Li6AsPO8 in P23 by DFT (LDA) -> mean electron effective mass 0.63 electron masses
TiPBr, 2D form, -3% uniaxial strain in its plane, at right angles to a shortest lattice vector by optB88-vdW -> work function 5.6 eV